DFT results

At the WC level, orthorhombic BaAl2Te4 (Cccm) shows a hole mass (harmonic mean over directions) of 0.589 m_e.

At the PBEsol level, monoclinic HgN2 (C2/m) shows a hole mass (harmonic mean over directions) of 0.453 m_e.

At the LDA level, hexagonal RbCuS (P6_3/mmc) shows a hole mass (harmonic mean over directions) of 0.236 m_e, a shear modulus (Hill average) of 30.59 GPa, a Young's modulus (Hill average) of 77.06 GPa, an elastic constant C11 of 124.2 GPa and an elastic constant C12 of 49.52 GPa.

According to r2SCAN+D4, trigonal MgHgZnSe3 (P3m1) has a hole mass (harmonic mean over directions) of 0.255 m_e.

According to r²SCAN, rhombohedral AlB4N3P2 (R3m) has a hole mass (harmonic mean over directions) of 0.376 m_e.

According to LDA, Mg4ZnTe5 (R3m) has a hole mass (harmonic mean over directions) of 0.326 m_e.

According to r2SCAN+rVV10, rhombohedral Cd2Zn3SSe4 (R3m) has a hole mass (harmonic mean over directions) of 0.365 m_e.

According to r²SCAN, Ga2Al4PNAs4 (Cm) (remark: doubtful) has a hole mass (harmonic mean over directions) of 0.247 m_e.

At the TASK level, tetragonal CsAcF4 (P4/mmm) (remark: doubtful) shows a hole mass (harmonic mean over directions) of 3.460 m_e.

At the rVV10 level, monoclinic Li2PbGeTe3Se (Cm) shows a hole mass (harmonic mean over directions) of 0.499 m_e.

At the r²SCAN level, tetragonal RbLiMgS2 (I-4m2) shows a hole mass (harmonic mean over directions) of 1.332 m_e.

According to PBEsol, tetragonal KCsLiVTe4 (I-4) has a hole mass (harmonic mean over directions) of 2.060 m_e, an elastic constant C11 of 29.79 GPa, an elastic constant C12 of 11.08 GPa, an elastic constant C13 of 7.81 GPa and an elastic constant C33 of 17.84 GPa.

According to HISS, tetragonal MgSn4SeTe4 (I4mm) (remark: doubtful: the gap is so narrow that the bands may be inverted) has a hole mass (harmonic mean over directions) of 0.086 m_e.

According to r²SCAN, tetragonal YSc2InN4 (P4mm) has a hole mass (harmonic mean over directions) of 0.415 m_e.

At the optPBE-vdW level, monoclinic MgCuInTe3 (Cm) (remark: doubtful) shows a hole mass (harmonic mean over directions) of 0.211 m_e.

At the LDA level, NaBeBi (P63/mmc) shows a hole mass (harmonic mean over directions) of 0.169 m_e.